Calculated properties

orthorhombic KNaPtAs2 in Cmcm, No. 63 by r2SCAN+rVV10 (remark: doubtful: it includes the strain energy of another functional's geometry) → formation enthalpy -0.59 eV per atom
La4YSn3 in I4/mcm by MACE-MPA-0 (machine-learned potential) → lowest optical phonon frequency at Γ (imaginary shown as negative) 44.20 1/cm